With r2SCAN ΔSCF, we obtain for a Zn atom (neighbours O at 1.93, 1.98 and 2.00 Å; H at 1.69 Å; nearest metal Zn at 2.83 Å; 1.69 Å from the defect) at an O vacancy holding one H (charge +1; as H on metal; the missing O was bonded to 1 In and 3 Zn; nearest metals Zn at 1.9 Å, Zn at 2.0 Å, In at 2.3 Å, Zn at 2.4 Å and Zn at 3.1 Å) in indium zinc oxide (amorphous, 1 In per 3 Zn) (remark: not checked against measurements; a learned potential made the glass; without the cell's charged background, about 0.2 eV higher per unit of positive charge) a Zn 2p XPS binding energy shift vs. the mean over Zn atoms in the defect-free film of 0.60 eV.

With optB88-vdW//r2SCAN+rVV10, we obtain for the reaction [C5H4N]* + HfCp(NMe2)3 → NMe2* + [C5H4N]Hf(C5H5)(NMe2)2* (HfCp(NMe2)3 = (cyclopentadienyl)tris(dimethylamido)hafnium) at a full inhibitor layer of pyridine (bound by pyridine → C5H4N* + ½ H2; 4.7 per nm²), less one molecule per cell, on bare Cu(111) slab (1.48 nm² cell) (remark: not checked against measurements; a surface atom is drawn up, over an unknown barrier; from a constrained structure, not a true saddle) an ETS relative to the separated reactants of 1.96 eV and a reaction barrier from the adsorbed state of 3.08 eV.

With ωB97X-D3(BJ), we obtain for gaseous CHF2O⁻ (singlet, anion of: difluoromethoxy radical) a bond length r(C-F) of 1.483 Å, a distance between C and H of 1.110 Å and a distance between C and O of 1.231 Å.

Calculations on a Zn atom (with a share of the trapped electrons; neighbours O at 1.96, 2.00 and 2.04 Å; nearest metal Ga at 2.46 Å; 1.52 Å from the defect) at an O vacancy (charge 0; the missing O was bonded to 1 In, 1 Ga and 2 Zn; nearest metals Ga at 1.5 Å, Zn at 1.5 Å, Zn at 2.3 Å, In at 2.7 Å and Ga at 3.4 Å) in amorphous mixed oxide of indium, gallium and zinc in the atomic proportions 1:3:2 with HSE06 ΔSCF on r2SCAN geometries (remark: not checked against measurements; a learned potential made the glass) yield a Zn 2p XPS binding energy shift vs. the mean over Zn atoms in the defect-free film of -0.14 eV.

With RPBE//r2SCAN+rVV10, we obtain for the reaction Zr(TMEDA)* + 4 F* → ZrF4(TMEDA)(g) (TMEDA = tetramethylethylenediamine) at the added Zr atom (originally bonded to 6 F) on β-ZrF4(100) with one added ZrF4 unit (1.54 nm² cell) (remark: not checked against measurements) an energy to desorb the etch product of -0.64 eV.

Calculations on HF on hydroxylated α-Al2O3(0001) with 15.3 bridging OH per nm² (coverage 0.73 per nm², intact) with r2SCAN+rVV10 (remark: not checked against measurements) yield an adsorbate binding energy Eb (more negative = stronger binding) of -0.95 eV.

With B3LYP-D4/C-PCM, we obtain for the third transition state for cleavage of the Si–Ge bond in the SiGe cluster model SiHF2-GeH3 by HF2⁻ in aqueous solution (3 further explicit waters, etchant at 1 mol/L, associative path; at this point: Si-Ge breaks) a r(Si–Ge_leaving) of 3.332 Å and an abs(ν_imag) of 64 cm^-1.

Calculations on the band of the O-H stretch of OH bonded to Si (2 modes per cell) at the reacting site before the step O-H* + SiMe3Cl → O-SiMe3* + HCl on a-SiO2 (4.1 OH/nm²) (1.5 nm² cell) with PBEsol (remark: such values missed their lab check in r2SCAN+rVV10; one small patch, and a learned potential made the glass) yield an intensity-weighted harmonic frequency ΣI_iω_i/ΣI_i of 3741 cm^-1.

Calculations on the ligand transfer F* + SiBr4 → Br* + SiFBr3, which hands Br to a top Zn atom (originally bonded to 4 F and 1 O) on fluorinated wurtzite ZnO(10-10) with 11.9 F/nm² (1.34 nm² cell) with RPBE//r2SCAN+rVV10 (remark: not checked against measurements; the surface is metastable, as it has a lower form) yield an adsorption energy E_ads prior to reaction, with negative values for exothermic adsorption of 0.46 eV, an energy change of reaction, separated reactants to products after desorption of -1.01 eV, a ΔE from separated reactants to adsorbed products, prior to desorption of -0.55 eV and a desorption energy (E_des) of the gas-phase product of -0.46 eV.

With RPBE//rev-vdW-DF2, we obtain for the reaction Ti(N(CH3)2)2(HCl)(NH2)Cl* → Ti(N(CH3)2)2(NH2)Cl* + HCl* on N/Ti-terminated TiN(100) (remark: freeing the products takes more than this barrier; only an estimate, as no saddle converged; a reactant or product has no intact minimum; the top lies below the separated reactants or products) a barrier height from the adsorbed reactant to the transition state of -0.14 eV.

Calculations on [MoO2(C2H4NO2)(OH)(H2O)](aq) (distorted octahedral, singlet, ligand bound by 1 O on N and 1 carbonyl O, protonated at amide N; ligand, in any protonation state: acetohydroxamate) with ωB97M-V/SMD//B3LYP-D4 with no outer waters yield an IAO net charge q(Mo) of 1.86 e, an intrinsic atomic orbital charge on the acetohydroxamate ligand of -0.33 e, a mean IAO partial charge per oxo oxygen of -0.62 e, an OH ligand charge (IAO) of -0.39 e, a net charge on the water ligand from IAO population analysis of 0.10 e and a charge of the most positive hydrogen atom in the intrinsic atomic orbital basis of 0.426 e.

With transition-state theory on optB88-vdW//r2SCAN+rVV10, we obtain for AlCl3 adsorbed on a full inhibitor layer of aniline (bound by aniline → C6H6N* + ½ H2; 1.9 per nm²), less one molecule per cell, on bare Ru(0001) slab (1.57 nm² cell, gas at 10 Pa) (remark: not checked against measurements; with estimated vibrations) a log10(θ) at adsorption-desorption equilibrium for the intact molecule, 250 °C, reactions ignored of 0.0.

Calculations on the Si adatom on Si-terminated W5Si3-type W5Si3(110) (top atoms shifted to the lowest form found in the cut's own cell) with PBEsol (remark: the same calculation in r2SCAN missed its lab check on pure metals' adatoms) yield a hopping barrier along [001] of 0.63 eV, a diffusion activation energy parallel to [001], including the defect formation energy, for the stoichiometric crystal at 300 °C of 1.55 eV, a migration barrier across [001] of 0.91 eV and a diffusion activation energy Q = E_f + Em across [001], stoichiometric crystal at 300 °C of 1.84 eV.

Calculations on interstitial Zn at the As core of the 90° Shockley partial in gallium arsenide (GaAs) in No. 216 (Burgers vector 1/6⟨112⟩, line along ⟨110⟩, glide plane (111), core structure: glide set, with the double-period reconstruction, one defect per 16.0 Å of line) with r2SCAN yield a distance between Zn and its closest neighboring atom at the core, charge -2 of 2.38 Å, a Löwdin Q(Zn), core site, charge state -2 of 1.27 e, a distance from the dislocation core center to the most stable site, q = -2 of 4.6 Å and an excess Voronoi volume of its most stable site in the clean dislocation core, for charge state -2 of -1.6 %.

With transition-state theory on HSE06-D3(BJ)//r2SCAN+rVV10, we obtain for the reaction [C5H9O2]* + Hf(NMe2)4 → NMe2* + [C5H9O2]Hf(NMe2)3 (Hf(NMe2)4 = tetrakis(dimethylamido)hafnium) at a full inhibitor layer of pivalic acid (bound by tBuCOOH + NH2* → C5H9O2* + NH3; 3.4 per nm²) on a-Si3N4 with 4.3 NH2/nm² and 4.3 NH/nm² (1.16 nm² cell, gas at 10 Pa) (remark: not checked against measurements; from a constrained structure, not a true saddle; its edge-sharing tetrahedra may be unusually reactive; one patch of a glass that a learned potential made; other bonds change too; the slab has a lower form; with estimated vibrations) an Arrhenius activation energy for reaction from the adsorbed state (250 °C) of 6.24 eV, a log10(k/s⁻¹) from the adsorbed state at 250 °C of -51.6 and a log10 of the reactive sticking coefficient at 250 °C of -65.3.

Calculations on a short-circuited VN(111)/HfO2(111)/VN(111) capacitor with a ferroelectric Pca2_1 film and N-terminated electrodes (6 cation planes thick, rock-salt VN strained to fit the film, abrupt single-domain model, polarization counted from cubic fluorite) with PBEsol with a finer k-mesh on r2SCAN+rVV10 geometries (remark: the same calculation in HSE06 missed its lab check; the electrode is strained by up to 7.3%; an electrode reconstructed; sensitive to the k-mesh; sensitive to spin) yield an electron barrier Φe at the interface with negative bound polarization charge of 1.42 eV, an EC − EF at the interface that the polarisation points towards of 1.60 eV, a hole Schottky barrier height with polarization pointing away from the interface of 2.96 eV and a Φp (P pointing toward the interface) of 2.78 eV.